Simulation summary

DD-r2SCAN run on alpha-quartz SiO2 (P3221), oxygen self-interstitial, net magnetization 1 μB (q = +1), 0 μB (q = 0), metastable geometry for q = +1 (remark: such values missed their lab check) finished: emission width at 0 K (electron capture at charge +1) = 0.79 eV
HISS run on InGaZnO4 (P2/m), vacancy of O next to a vacancy of Zn, with its cations ordered, on the O site with 2 Ga + 2 Zn neighbours at a mean 1.99 Å, net spin 1 μB at charge +1 and 0 μB at charge 0 (remark: one charge is never the lowest (negative U); such values missed their lab check) finished: emission width at 0 K (electron capture at charge +1) = 0.54 eV
DFT (r2SCAN) run on alpha-Al2O3 (R-3c), interstitial ruthenium, net magnetization 1 μB (q = +3), 0 μB (q = +2), metastable geometry for q = +2 (remark: such values missed their lab check) finished: emission width at 0 K (electron capture at charge +3) = 0.72 eV
hybrid DFT (HSE06) run on gallium arsenide (GaAs), vacancy on the arsenic sublattice, net spin moment: 0 μB for charge +1, 1 μB for charge 0 (remark: one charge is never the lowest (negative U); such values missed their lab check) finished: emission width at 0 K (hole capture at charge 0) = 0.13 eV
HISS run on monoclinic HfO2 (P21/c), niobium-vacancy pair (Nb_Hf–V_O), O site surrounded by 4 Hf atoms averaging 2.20 Å away, m_tot(q = +1) = 0 μB, m_tot(q = 0) = 1 μB (remark: such values missed their lab check) finished: emission width at 0 K (electron capture at charge +1) = 0.51 eV
DD-r2SCAN run on rutile TiO2 (P42/mnm), substitutional silver impurity at the titanium site, net spin moment: 1 μB for charge -2, 0 μB for charge -3 (remark: depends on the cell's size; the host also self-traps holes; such values missed their lab check) finished: emission width at 0 K (hole capture at charge -3) = 0.45 eV
hybrid DFT (HSE06) run on gallium nitride (GaN), substitutional tungsten impurity at the gallium site, net spin moment: 0 μB for charge +3, 1 μB for charge +2 (remark: such values missed their lab check) finished: emission width at 0 K (electron capture at charge +3) = 0.43 eV, emission width at 0 K (hole capture at charge +2) = 0.45 eV
DD-r2SCAN run on Si, substitutional palladium atom, net spin moment: 0 μB for charge 0, 1 μB for charge -1 (remark: the spin is unsure; such values missed their lab check) finished: emission width at 0 K (electron capture at charge 0) = 0.10 eV
DFT (r2SCAN) run on beta-Si3N4, substitutional vanadium impurity at the silicon site, net spin moment: 2 μB for charge -1, 3 μB for charge -2 (remark: such values missed their lab check) finished: emission width at 0 K (hole capture at charge -2) = 0.55 eV
DFT (r2SCAN) run on wurtzite AlN (P63mc), Ru on Al's site, net spin 1 μB at charge 0 and 2 μB at charge -1 (remark: the spin is unsure; such values missed their lab check) finished: emission width at 0 K (electron capture at charge 0) = 0.55 eV, emission width at 0 K (hole capture at charge -1) = 0.53 eV
DFT (r2SCAN) run on zinc blende Si0.5Ge0.5, interstitial boron, ordered-alloy cell, spin magnetization 1 μB with defect charge 0 and 0 μB with defect charge -1, defect charge -1 taken in a metastable atomic arrangement (remark: one charge is never the lowest (negative U); a lower electronic state was found; such values missed their lab check) finished: emission width at 0 K (hole capture at charge -1) = 0.11 eV
HISS run on CuAu-I ordered InGaAs2 (P-4m2), Nb on Ga's site, net spin 1 μB at charge +1 and 2 μB at charge 0 (remark: such values missed their lab check) finished: emission width at 0 K (electron capture at charge +1) = 0.13 eV, emission width at 0 K (hole capture at charge 0) = 0.13 eV
DFT (r2SCAN) run on 4H-SiC (P63mc), Si on C's site, on the quasi-cubic site of C, net spin 1 μB at charge +1 and 0 μB at charge 0 (remark: such values missed their lab check) finished: emission width at 0 K (electron capture at charge +1) = 0.38 eV
HISS run on cubic diamond (C), substitutional beryllium atom, net spin moment: 3 μB for charge +1, 2 μB for charge 0 (remark: the spin is unsure; such values missed their lab check) finished: emission width at 0 K (electron capture at charge +1) = 0.50 eV
DD-r2SCAN run on rutile SnO2 (P42/mnm), W on Sn's site, net spin 0 μB at charge +2 and 1 μB at charge +1 (remark: such values missed their lab check) finished: emission width at 0 K (hole capture at charge +1) = 0.51 eV
DFT (r2SCAN) run on monoclinic ZrO2, substitutional rhenium impurity at the zirconium site, net spin moment: 1 μB for charge -4, 0 μB for charge -5 (remark: one charge is never the lowest (negative U); the host also self-traps holes; such values missed their lab check) finished: emission width at 0 K (hole capture at charge -5) = 0.46 eV
DFT (r2SCAN) run on zinc oxide (ZnO), vacancy on the zinc sublattice, net spin moment: 1 μB for charge -1, 0 μB for charge -2 (remark: such values missed their lab check) finished: emission width at 0 K (electron capture at charge -1) = 0.30 eV
DFT (r2SCAN) run on Ge, substitutional copper atom, net spin moment: 1 μB for charge 0, 2 μB for charge -1 (remark: the spin is unsure; depends on the cell's size; such values missed their lab check) finished: emission width at 0 K (electron capture at charge 0) = 0.03 eV
HISS run on A-La2O3, substitutional zinc impurity at the lanthanum site, net spin moment: 0 μB for charge -1, 1 μB for charge -2 (remark: one charge is never the lowest (negative U); one vibration describes it poorly; the host also self-traps holes; such values missed their lab check) finished: emission width at 0 K (hole capture at charge -2) = 0.47 eV
DFT (r2SCAN) run on indium phosphide (InP), substitutional gold impurity at the indium site, net spin moment: 2 μB for charge 0, 1 μB for charge -1 (remark: the spin is unsure; such values missed their lab check) finished: emission width at 0 K (electron capture at charge 0) = 0.10 eV, emission width at 0 K (hole capture at charge -1) = 0.10 eV
hybrid DFT (HSE06) run on ordered Hf0.5Zr0.5O2 (Pc), substitutional gallium impurity at the hafnium site, net spin moment: 0 μB for charge -1, 1 μB for charge -2 (remark: one charge is never the lowest (negative U); the host also self-traps holes; such values missed their lab check) finished: emission width at 0 K (hole capture at charge -2) = 0.52 eV